## Sc6RuIr4 [Immm]
DFT (r2SCAN) results
volume: 17.8 A^3/atom

## monoclinic ordered Hf0.75Ti0.25RhSi [#6]
PET-OMat-S (machine-learned potential) results
polycrystalline shear wave velocity: 2.930 km/s
Debye temperature (elastic): 390.4 K

## SrAcO2I [I4mm], Te substituting for I, 1 in 5
DFT-PBEsol results
substitution energy E_sub: 2.39 eV

## hexagonal Zr2NiZn3 [#194], W replacing Zr, 1/12 substitution
PET-OMAD-S (machine-learned potential) results
substitution energy E_sub: 1.38 eV

## SrYZn2Ga2 [P-3m1], (11-20) surface, 8.9 Å film
MACE-MPA-0 (machine-learned potential) results
surface energy per unit area: 0.99 J m⁻²

## tetragonal CaPdAgSi2(100) slab [#119], 10.5 Å thin film
DFT-PBEsol results
work function Φ: 4.17 eV

## fergusonite LuNbO4(110) slab [#15], 14.0 Å thin film
r2SCAN+D3(BJ) results
computed E_gap: 3.99 eV

## orthorhombic HfTi2VO8(001) slab [#71], 9.9 Å thin film
DFT (r2SCAN) results
electron affinity χ: 5.70 eV

## tetragonal Ti4Fe [#87]
hybrid DFT (HSE06) results
electronic DOS in a window of about ±0.2 eV centered on the Fermi energy: 0.861 states/eV per atom

## gamma-TiCu [P4/nmm], Li substituting for Cu, 25% Li
HSEsol results
electronic DOS in a window of about ±0.4 eV centered on the Fermi energy: 0.446 states/eV per atom

## tetragonal HfNi2Cu(100) slab [#139], 3.8 Å thin film
PET-OMat-S (machine-learned potential) results
surface energy per unit area: 1.99 J m⁻²

## BaSr3Pd [Pm-3m], K substituting for Ba, 1 in 8
DFT (r2SCAN) results
electronic DOS in a window of about ±0.4 eV centered on the Fermi energy: 0.827 states/eV per atom

## cubic NbFe2 [#227]
PBEsol+DMFT results
max. long-lived d moment (PM state): 0.854 μ_B
largest unscreened (instantaneous) d-shell local moment: 2.020 μ_B

## cubic Mn3Ge [#223]
DFT-PBEsol results
magnetic moment per atom: 0.54 μB/atom
observed: Mn3Ge (D0_22, I4/mmm): saturation moment per atom 0.23 μB (298 K, composition Mn3.4Ge)

## wurtzite AlP [P63mc], (11-20) surface, 3.9 Å film
DFT-PBEsol results
surface energy per unit area: 0.79 J m⁻²

## YInSe2 [R3m], (11-20) surface, 4.0 Å film
DFT (r2SCAN) results
electron affinity χ: 3.08 eV